formula, case, theory, remark, result
"NH₂/H-terminated GaN(101̄0) (one NH₂ per surface Ga, one H per surface N)", "reaction N-H* + InMe3 → N-InMe2* + CH4 (first ligand exchange), simulation cell of area 0.99 nm²", HSE06-D3(BJ)//r2SCAN+rVV10, not checked against measurements, "E(pre-reaction complex) − E(surface) − E(gas-phase reactant) -1.20 eV; reaction energy after byproduct desorption, relative to the separated reactants -1.18 eV; final-state energy with the by-product desorbed, referenced to the isolated reactants (best site found) -1.95 eV; ΔE_rxn from separated reactants to products still adsorbed on the surface -1.43 eV; energy of desorption of the volatile reaction product 0.24 eV"
clean ruthenium (0001) surface, "reaction Pt(MeCp)Me3 → Pt(MeCp)Me2* + Me* (dissociative adsorption), surface supercell of 1.01 nm²", rev-vdW-DF2//r2SCAN+rVV10, not checked against measurements, "adsorption energy before reaction, E(adsorbed) − E(separated) -1.39 eV"
α-cristobalite SiO2(101) with 4.9 single silanols per nm², "reaction O-GaEt2* + N2O → O-GaEt(OEt)* + N2 (oxidant's insertion; following O-H* + GaEt3 → O-GaEt2* + C2H6; the grafted Ga is bonded to one O and one OH of the surface), 1.63 nm² cell", rev-vdW-DF2//r2SCAN+rVV10, not checked against measurements, "E(pre-reaction complex) − E(surface) − E(gas-phase reactant) -0.20 eV; reaction energy after byproduct desorption, relative to the separated reactants -2.97 eV; ΔE_rxn from separated reactants to products still adsorbed on the surface -3.09 eV; energy of desorption of the volatile reaction product 0.13 eV"
clean AlSb(110), "reaction AsH3(g) → AsH2* + H* (dissociative adsorption; AsH2 goes to the Al atom and H to the Sb atom) at two bonded surface atoms (bare Al and bare Sb), 1.61 nm² cell", ωB97M-V//r2SCAN+rVV10, not checked against measurements, "adsorption energy before reaction, E(adsorbed) − E(separated) -0.82 eV; E_rxn (product vs. separated reactants) -0.37 eV; reaction energy for the lowest-energy site found, from separated reactants to product -0.81 eV"
clean GaAs(001) beta2(2x4), "reaction H2O(g) → OH* + H* (dissociative adsorption; OH goes to the Ga atom and H to the As atom) at a threefold atom at the trench's edge and the dimer atom that it bears (bare Ga and bare As), surface supercell of 2.55 nm²", HSE06-D3(BJ)//r2SCAN+rVV10, not checked against measurements, "adsorption energy before reaction, E(adsorbed) − E(separated) -0.83 eV; E_rxn (product vs. separated reactants) -0.56 eV"
GaF₃(011̄2) at its fivefold site, "ligand transfer F* + HI → I* + HF, which hands I to a top Ga atom (originally bonded to 5 F), cell area 2.01 nm²", RPBE//r2SCAN+rVV10, not checked against measurements, "E_ads of the reactant prior to reaction (more negative = stronger binding) -0.17 eV; reaction energy to the adsorbed products, referenced to the separated reactants, excluding desorption 0.52 eV; energy of reaction from isolated reactants to desorbed products, with the surface in its most stable structure found -0.06 eV"
bare Si(111) 2×2 surface with Si adatoms, "reaction SiF4(g) → SiF3* + F* (dissociative adsorption; SiF3 goes to the Si rest atom and F to the Si adatom) at an adatom and the nearest rest atom (bare Si and bare Si), simulation cell of area 1.54 nm²", r2SCAN+rVV10, not checked against measurements, E(pre-reaction complex) − E(surface) − E(gas-phase reactant) -0.29 eV; energy change on forming the product from the separated reactants -1.75 eV
wurtzite-phase ZnO(0001) ALD starting surface with 5.6 bridging hydroxyls (OH) per nm², "reaction O-H* + InMe2(dmp) → O-InMe(dmp)* + CH4 (first ligand exchange; dmp = 3-dimethylaminopropyl), surface supercell of 1.08 nm²", rev-vdW-DF2//r2SCAN+rVV10, not checked against measurements; the polar slab has an unscreened field, "adsorption energy before reaction, E(adsorbed) − E(separated) -0.77 eV; net reaction energy including product desorption, from separated reactants to separated products -1.52 eV; best-site reaction energy including product desorption, from separated reactants to separated products (best of the sites found) -1.76 eV; reaction energy to the adsorbed product state, referenced to the separated reactants, before desorption -1.66 eV; desorption energy of the volatile product 0.15 eV"
amorphous Si3N4 with 4.3 NH2 and 4.3 NH per nm², "etch step (*N)2SiF2 + HCl(g) → (*N)SiClF2 + *NH (HCl breaking the Si-N back bond; once the site has reacted with 1 HF), at the Si that starts bonded to F at 1.59, F at 1.61, N at 1.73 and N at 1.75 Å, whose 1.73 Å bond breaks, 1.16 nm² cell", HSE06-D3(BJ)//r2SCAN+rVV10, "not checked against measurements; a proton is already shared or passed in the adsorbed state; one patch of a glass that a learned potential made; one site of one small amorphous model; the surface is metastable, as it has a lower form", E_ads = E(surface + reactant) − E(surface) − E(reactant) -0.96 eV
α-Al₂O₃(0001) bearing 15.3 bridging OH per nm² (hydroxylated), "reaction O-H* + Ta(NtBu)(NMe2)3 → O-Ta(NtBu)(NMe2)2* + HNMe2 (first ligand exchange), simulation cell of area 1.37 nm²", r2SCAN+rVV10, not checked against measurements, "E(pre-reaction complex) − E(surface) − E(gas-phase reactant) -1.12 eV; final-state energy with the by-product desorbed, referenced to the isolated reactants (best site found) -1.93 eV; ΔE_rxn from separated reactants to products still adsorbed on the surface -0.36 eV"
In-adatom-stabilized clean InN(0001)-(2×2) surface, "reaction GeH4(g) → GeH3* + H* (dissociative adsorption; GeH3 goes to the In rest atom and H to the In adatom) at an adatom and the nearest rest atom (bare In and bare In), surface supercell of 1.30 nm²", rev-vdW-DF2//r2SCAN+rVV10, not checked against measurements; its electronic state is in doubt; the path was followed in a higher electronic state; the surface has already gained unpaired spins, "adsorption energy before reaction, E(adsorbed) − E(separated) -0.33 eV"
"hydrogen-terminated diamond(100) (2×1), a single H on every dimer atom", "etch step (*C)2(*CH)CH + Cl(g) → (*C)2(*CH)C• + HCl(g) (Cl• taking H), cell area 1.01 nm²", HSE06-D3(BJ)//r2SCAN+rVV10 with a ωB97M-V cluster correction, "not checked against measurements; the gas has taken charge in one state, which semilocal DFT tends to put too low; without the halogen atom's spin-orbit coupling", E_ads of the reactant prior to reaction (more negative = stronger binding) -0.51 eV
F-covered bixbyite In₂O₃(111) with 3.4 F atoms per nm², "ligand transfer F* + Al(CH3)3 → CH3* + AlF(CH3)2, which hands CH3 to a top In atom (originally bonded to 3 O and 3 F), cell area 1.78 nm²", RPBE//r2SCAN+rVV10, not checked against measurements; the reagent may bind far more strongly at the surface's O, E_ads of the reactant prior to reaction (more negative = stronger binding) -0.25 eV
hydroxylated hexagonal La₂O₃(0001) (10.0 OH nm⁻²), "reaction O-H* + Zr(NMe2)4 → O-Zr(NMe2)3* + HNMe2 (first ligand exchange), surface supercell of 1.20 nm²", ωB97M-V//r2SCAN+rVV10, not checked against measurements, "adsorption energy before reaction, E(adsorbed) − E(separated) -2.07 eV; net reaction energy including product desorption, from separated reactants to separated products -2.38 eV; best-site reaction energy including product desorption, from separated reactants to separated products (best of the sites found) -2.52 eV; reaction energy to the adsorbed product state, referenced to the separated reactants, before desorption -2.17 eV"
otherwise adsorbate-free AlAs(110), "reaction AsH3(g) + Cl* → AsH2* + HCl(g) (exchange with a surface group; the molecule's H atom bonds to the surface group's Cl atom, and the rest of the molecule stays on the surface) at a surface Al atom, with H bound to one As next to the site, in a cell of 1.36 nm²", r2SCAN+rVV10, not checked against measurements, "E(pre-reaction complex) − E(surface) − E(gas-phase reactant) -1.05 eV; reaction energy after byproduct desorption, relative to the separated reactants 1.32 eV; ΔE_rxn from separated reactants to products still adsorbed on the surface 0.75 eV; energy of desorption of the volatile reaction product 0.57 eV"
otherwise H-terminated Ge(110), "reaction AlCl3(g) → AlCl2* + Cl* (dissociative adsorption) at two bonded surface atoms (bare Ge and bare Ge), surface supercell of 1.36 nm²", HSE06-D3(BJ)//r2SCAN+rVV10, not checked against measurements, "adsorption energy before reaction, E(adsorbed) − E(separated) -1.79 eV; E_rxn (product vs. separated reactants) -1.59 eV"
"a-Si₂N₂O with coverages of 1.7 nm⁻² for NH₂, 3.4 nm⁻² for OH and 3.4 nm⁻² for NH", "etch step (*O)Si(OH)3 + H2O(g) → *OH + Si(OH)4(g) (H2O breaking the last Si-O back bond, with a neighbouring group of the surface as the proton's relay; once the site has reacted with 2 H2O), Si site with initial Si-O bond lengths of 1.62, 1.63, 1.63 and 1.68 Å, cleavage of the 1.68 Å bond, 1.18 nm² surface cell", RPBE//r2SCAN+rVV10, "not checked against measurements; one patch of a glass that a learned potential made; one site of one small amorphous model; the surface is metastable, as it has a lower form", E_ads = E(surface + reactant) − E(surface) − E(reactant) -0.41 eV
"hydroxylated β-Ga₂O₃(010) (5.8 terminal OH nm⁻², 5.8 bridging OH nm⁻²)", "reaction O-H* + SiH2Cl2 → O-SiH2Cl* + HCl (first ligand exchange), simulation cell of area 1.37 nm²", HSE06-D3(BJ)//r2SCAN+rVV10, not checked against measurements; includes a rearrangement of the surface; other bonds change too, E(pre-reaction complex) − E(surface) − E(gas-phase reactant) -1.06 eV
clean (110) facet of rutile-structured SnO₂, "ligand transfer O* + Hacnac → O-H* + acnac* (acnac = 4-iminopent-2-en-2-olate), which hands acnac to a top Sn atom (originally bonded to 5 O), cell area 1.29 nm²", rev-vdW-DF2//r2SCAN+rVV10, not checked against measurements; sensitive to the slab's thickness, E_ads of the reactant prior to reaction (more negative = stronger binding) -2.26 eV; product energy with respect to the separated reactants -2.41 eV
6-fold site of α-AlF₃(011̄2), "ligand transfer F* + Al(CH3)3 → CH3* + AlF(CH3)2, which hands CH3 to a top Al atom (originally bonded to 6 F; already with 1 CH3 in place of as many F), cell area 1.92 nm²", rev-vdW-DF2//r2SCAN+rVV10, not checked against measurements, E_ads of the reactant prior to reaction (more negative = stronger binding) -1.56 eV
clean (112̄0) surface of AlN, "reaction GeH4(g) → GeH3* + H* (dissociative adsorption; GeH3 goes to the N atom and H to the Al atom) at two bonded surface atoms (bare Al and bare N), simulation cell of area 1.07 nm²", RPBE//r2SCAN+rVV10, not checked against measurements, "E(pre-reaction complex) − E(surface) − E(gas-phase reactant) 0.03 eV; energy change on forming the product from the separated reactants -0.33 eV; reaction energy referenced to the separated reactants, for the most favorable site found -0.89 eV"
clean (2×2)-reconstructed InP(111)A surface, "reaction AsH3(g) → AsH2* + H* (dissociative adsorption; AsH2 goes to the In atom and H to the P atom) at two bonded surface atoms (bare In and bare P), surface supercell of 1.80 nm²", HSE06-D3(BJ)//r2SCAN+rVV10, not checked against measurements, "adsorption energy before reaction, E(adsorbed) − E(separated) -0.50 eV; E_rxn (product vs. separated reactants) -1.00 eV"
β-ZrF₄(100) with one added ZrF₄ unit, "ligand transfer F* + SiCl4 → Cl* + SiFCl3, which hands Cl to the added Zr atom (originally bonded to 6 F; already with 1 Cl in place of as many F), cell area 1.54 nm²", HSE06-D3(BJ)//r2SCAN+rVV10, not checked against measurements, "E_ads of the reactant prior to reaction (more negative = stronger binding) -0.58 eV; reaction energy ΔE = E(separated products) − E(separated reactants) -0.05 eV; reaction energy to the adsorbed products, referenced to the separated reactants, excluding desorption -0.68 eV; energy to desorb the gaseous product 0.63 eV; energy of reaction from isolated reactants to desorbed products, with the surface in its most stable structure found -0.24 eV"
YF3(010), "ligand transfer F* + Sn(acac)2 → acac* + SnF(acac), which hands acac to a top Y atom (originally bonded to 8 F), 1.66 nm² cell", RPBE//r2SCAN+rVV10, not checked against measurements, "E_ads of the reactant prior to reaction (more negative = stronger binding) 0.81 eV; reaction energy ΔE = E(separated products) − E(separated reactants) 0.38 eV; reaction energy to the adsorbed products, referenced to the separated reactants, excluding desorption 0.64 eV; energy to desorb the gaseous product -0.26 eV; energy of reaction from isolated reactants to desorbed products, with the surface in its most stable structure found 0.18 eV"